Calculations on a reconstruction of the F-bearing fluorinated (10-10) face of hexagonal wurtzite ZnO, after HF adsorption (4.5 molecules nm⁻²) (simulation cell with a 1.34 nm² cross-section parallel to the surface) with r2SCAN+rVV10 (remark: a rebuilt layer, which a real surface needn't reach; from a provisional projection) yield a mean ICOHP of the intact back bonds to Zn before the modification (surface O bonded to 1 H of the added atoms) of -2.25 eV and a mean ICOHP of the intact back bonds to Zn after the modification (surface O bonded to 1 H of the added atoms) of -1.69 eV.

With r2SCAN+rVV10 + spin-orbit coupling, we obtain for Zn_Ge point defect in unsupported puckered 2D GeS (remark: such values missed their lab check) a transition level above valence band (0/-1) of 2.28 eV, a transition level below conduction band (0/-1) of -0.33 eV and a transition level relative to the vacuum level (0/-1) of -3.05 eV.

Calculations on an isolated Cu⁰–Se⁰ atom pair (head-on impact, CM-frame energies, lowest electronic state obtained) with scalar-relativistic PBE0 (remark: not checked against measurements) yield a distance of closest approach (at 1 eV) of 1.668 Å, a distance of closest approach (at 3 eV) of 1.593 Å, a distance of closest approach (at 10 eV) of 1.437 Å, a distance of closest approach (at 30 eV) of 1.238 Å, a distance of closest approach (at 100 eV) of 0.997 Å and a distance of closest approach (at 300 eV) of 0.794 Å.

With a mean-field microkinetic model on rev-vdW-DF2 (worse than guessing on published processes), we obtain for thermal ALD, film: Al3Ti, starting surface: Al3Ti(110), Al-terminated, pulse sequence: Ti(C6H6)2, AlCl3, H2 (doses: 10 Pa for 2 s then 100 Pa for 10 s then 100 Pa for 10 s, with 5 s purges) (remark: this model missed its lab check; the model has no sink for the precursor's carbon, so any that stays limits growth; saturation is unsure, as dense layers rebuild the surface; etching, with solid C favoured; that may be false, as this functional puts deposition too far uphill; the amount may depend on the film's assumed reach) a net Al growth per cycle (400 °C) of -11 atoms/nm² and a net Ti growth per cycle (400 °C) of -3.8 atoms/nm².

With PBE0-D3(BJ)//ωB97X-D3(BJ), we obtain for gaseous Zn(NHMe) (name: (methylamido)zinc) (remark: not checked against measurements; a ground state's spin is unsure; the ion is at best metastable) an adiabatic ionization energy of 7.63 eV.

Calculations on the gas-phase ion-pair formation e⁻ + AlHMe → AlMe⁺ + H⁻ + e⁻ with B2GP-PLYP-D3(BJ)//ωB97X-D3(BJ) (remark: not checked against measurements) yield a thermochemical threshold energy at 0 K of 9.11 eV.

With RPA@PBEsol//r2SCAN+rVV10, we obtain for SiCl4/fluorinated β-Ga2O3(010) (F_t 2.9 nm⁻², F_br 8.7 nm⁻²) (molecular adsorbate, areal density 0.73 nm⁻²) (remark: not checked against measurements; the surface is metastable, as it has a lower form; at best metastable, as a reacted form is lower in r2SCAN+rVV10) an adsorption energy (negative if bound) of -0.40 eV.

Calculations on the reaction [C2H5S]* + Hf(NMe2)4 → NMe2* + [C2H5S]Hf(NMe2)3 (Hf(NMe2)4 = tetrakis(dimethylamido)hafnium) at a full inhibitor layer of ethanethiol (bound by EtSH → C2H5S* + ½ H2; 6.1 per nm²), less one molecule per cell, on bare W(110) slab (1.48 nm² slab cell, gas phase at 10 Pa) with transition-state theory on rev-vdW-DF2//r2SCAN+rVV10 (remark: not checked against measurements; from a constrained structure, not a true saddle; the final products' energy is unknown; with estimated vibrations) yield a log10 of the net rate per site in s⁻¹, ignoring competing reactions (150 °C) of -24.4, a log10 of the net rate per site in s⁻¹, ignoring competing reactions (250 °C) of -21.0 and a log10 of the net rate per site in s⁻¹, ignoring competing reactions (350 °C) of -18.7.

With ωB97X-D3(BJ), we obtain for gaseous Ni(CO)(CNMe)⁺ (doublet, cation of: carbonyl(methyl isocyanide)nickel) a zero-point energy of 1.522 eV.

With ωB97M-V//ωB97X-D3(BJ), we obtain for cleavage of the Ru(CO)3–I bond in gas-phase RuI(CO)3 (remark: not checked against measurements) a bond dissociation energy at 0 K of 2.58 eV.

Calculations on gaseous RuO2(OH)2 (name: dihydroxodioxoruthenium) with ωB97M-V//ωB97X-D3(BJ) yield a change in the cation's energy on relaxing from the neutral's geometry of -0.35 eV and a change in the anion's energy on relaxing from the neutral's geometry of -0.44 eV.

Calculations on anti-aligned bilayer SnSe2 under interlayer sliding (initial stacking AbC AcB, final stacking AbC BaC) (compressed along the stacking direction at 2 GPa, stacking written bottom first, anions in caps) with LDA (remark: not checked against measurements) yield a 2D elastic constant C11 of one layer of 67.7 N/m and a 2D elastic constant C12 of one layer of 17.0 N/m.